Simulation summary

r2SCAN predicts that CaV₃O₈ in C2/m has a density of states within about 0.4 eV of the Fermi level of 0.140 states/eV per atom, a spin polarisation near the Fermi level of 98.07 % and a largest spin moment on one atom of 0.901 μB. r2SCAN gives Cr₂PdCu in P4/mmm a density of states within about 0.4 eV of the Fermi level of 0.850 states/eV per atom and a largest spin moment on one atom of 3.426 μB. LDA gives RhSn₂ in Cmce (+2% (010) biaxial strain) a density of states within about 0.4 eV of the Fermi level of 0.395 states/eV per atom. N12 gives Cs₄CrGeBr₁₂ in R-3m (uniaxially strained by -1.5% along [0001]) a density of states within about 0.4 eV of the Fermi level of 0.844 states/eV per atom, a spin polarisation near the Fermi level of 27.16 % and a largest spin moment on one atom of 2.258 μB. r2SCAN+SOC predicts that BaAu₂ in Cmmm has a density of states within about 0.4 eV of the Fermi level of 0.395 states/eV per atom. PBEsol predicts that La₂Co₂ZnCd in P-3m1 (keeping the La₂Pd₂ZnCd lattice) has a density of states within about 0.4 eV of the Fermi level of 1.250 states/eV per atom, a spin polarisation near the Fermi level of -13.81 % and a largest spin moment on one atom of 0.521 μB. LDA gives TaNb in I4₁/amd a density of states within about 0.4 eV of the Fermi level of 1.421 states/eV per atom. HSE06+D3(BJ) gives Pt₅S₃Se₆Te in P3m1 (+1.5% (0001) biaxial strain) a density of states within about 0.4 eV of the Fermi level of 0.200 states/eV per atom. r2SCAN gives Eu2Rh2Al8SiGe3 in I4mm a density of states within about 0.4 eV of the Fermi level of 0.485 states/eV per atom, a spin polarisation near the Fermi level of 57.50 % and a largest spin moment on one atom of 6.480 μB. PBEsol predicts that Co4Pt in I4/m (spins 120° spiral) has a density of states within about 0.4 eV of the Fermi level of 2.097 states/eV per atom, a largest spin moment on one atom of 1.003 μB and an energy relative to the parallel start of 177.0 meV per Co atom. HSE06 gives CoIrAg₁₄ in Cmmm a density of states within about 0.4 eV of the Fermi level of 0.270 states/eV per atom, a spin polarisation near the Fermi level of 0.03 % and a largest spin moment on one atom of 2.041 μB. LDA gives C₆H₈N₈S₈ in C2/m (external pressure of 3 GPa) a density of states within about 0.4 eV of the Fermi level of 0.124 states/eV per atom. PBEsol predicts that Y₃Ir₃Sn in Cmcm has a density of states within about 0.4 eV of the Fermi level of 0.677 states/eV per atom, a shear modulus (Hill average) of 35.16 GPa, a Young's modulus (Hill average) of 96.37 GPa, a Poisson's ratio (Hill average) of 0.371, a longitudinal speed of sound in a polycrystal of 3.973 km/s and a transverse speed of sound in a polycrystal of 1.802 km/s. TM predicts that TaNb₅Co₄Ni₂ in Imm2 has a density of states within about 0.4 eV of the Fermi level of 0.883 states/eV per atom, a spin polarisation near the Fermi level of 12.25 % and a largest spin moment on one atom of 0.917 μB. PBEsol predicts that Ta₆Nb₆PdPt₃ in R3 has a density of states within about 0.4 eV of the Fermi level of 1.021 states/eV per atom. revTPSS gives InSnBi in Pnma ((010) plane strained biaxially by +1.5%, remaining dimensions unchanged) a density of states within about 0.4 eV of the Fermi level of 0.549 states/eV per atom.